First-principles data

At the DD-RSH-CAM level, niobium on the calcium site in fluorite CaF2 shows a PL FWHM (300 K, hole capture, initial charge +1) of 0.92 eV.

According to DD-RSH-CAM, carbon on the cadmium site in zinc-blende CdTe has a photoluminescence linewidth at 300 K for recombination of a conduction-band electron with the defect in charge state +1 of 0.28 eV.

At the HSE06 level, silicon on the sulfur site in zinc-blende ZnS (space group F-43m, #216) shows a PL FWHM (300 K, hole capture, initial charge -1) of 0.38 eV.

According to DD-RSH-CAM, phosphorus on the indium site in ordered In0.25Al0.75As (space group P-43m, #215) (an ordered alloy) has a PL FWHM (300 K, hole capture, initial charge 0) of 0.23 eV.

At the HSE06 level, interstitial titanium in ordered Ga0.75Al0.25P (space group P-43m, #215) (an ordered alloy) (remark: a lower state may be missing; this method missed its lab check on levels) shows a photoluminescence linewidth at 300 K for recombination of a conduction-band electron with the defect in charge state +2 of 0.22 eV.

According to HSE06, cobalt on the aluminum site in ordered AlSb0.125As0.875 (space group F-43m, #216) (an ordered alloy, on the 16e site with 3 As + 1 Sb neighbours at a mean 2.49 Å) (remark: this method missed its lab check on levels) has a photoluminescence linewidth at 300 K for recombination of a conduction-band electron with the defect in charge state 0 of 0.21 eV.

At the DD-RSH-CAM level, cadmium on the aluminum site in YAl3N4 (space group Cm, #8) (an ordered alloy, on the 2a site with 4 N neighbours at a mean 1.96 Å) (remark: a lower state may be missing; this method missed its lab check on levels) shows a photoluminescence linewidth at 300 K for recombination of a conduction-band electron with the defect in charge state 0 of 0.53 eV.

According to DD-RSH-CAM, palladium on the magnesium site in normal spinel MgAl2O4 has a PL FWHM (300 K, hole capture, initial charge -1) of 0.76 eV.

According to DD-RSH-CAM, interstitial nickel in hafnon (HfSiO4) (remark: a lower state may be missing; this method missed its lab check on levels) has a PL FWHM (300 K, hole capture, initial charge +1) of 0.83 eV.

According to DD-RSH-CAM, molybdenum on the cadmium site in ordered Mg0.75Cd0.25Te (space group P-43m, #215) (an ordered alloy) has a photoluminescence linewidth at 300 K for recombination of a conduction-band electron with the defect in charge state +1 of 0.34 eV.

According to HSE06, phosphorus on the gallium site in CuAu-ordered Ga0.5Al0.5As (an ordered alloy) has a photoluminescence linewidth at 300 K for recombination of a conduction-band electron with the defect in charge state +2 of 0.25 eV.

At the DD-RSH-CAM level, manganese on the aluminum site in cubic AlP (remark: this method missed its lab check on levels) shows a photoluminescence linewidth at 300 K for recombination of a conduction-band electron with the defect in charge state 0 of 0.25 eV.

According to DD-RSH-CAM, interstitial Ru in Ga7AlAs8 (space group F-43m) (an ordered alloy) (remark: a lower state may be missing; this method missed its lab check on levels) has a photoluminescence linewidth at 300 K for recombination of a conduction-band electron with the defect in charge state +1 of 0.22 eV.

At the DD-RSH-CAM level, silver on the gallium site in 3C-GaP shows a photoluminescence linewidth at 300 K for recombination of a conduction-band electron with the defect in charge state -1 of 0.22 eV.

According to HSE06, silver on the zinc site in ordered Mg0.5Zn0.5Se (space group P-4m2, #115) (an ordered alloy) has a photoluminescence linewidth at 300 K for recombination of a conduction-band electron with the defect in charge state 0 of 0.28 eV.

At the DD-RSH-CAM level, barium on the magnesium site in ordered Mg0.5Zn0.5O (space group Pmc2_1, #26) (an ordered alloy) shows a photoluminescence linewidth at 300 K for recombination of a conduction-band electron with the defect in charge state +1 of 0.65 eV.